formula; symmetry; case; method; density of states within about 0.4 eV of the Fermi energy [states/eV per atom]
TiMo2SnS8; C2/m, No. 12; -; r2SCAN meta-GGA; 0.476
Re7B3; P63mc, No. 186; point defect S_B, 8.33% S; DFT (PBE); 0.557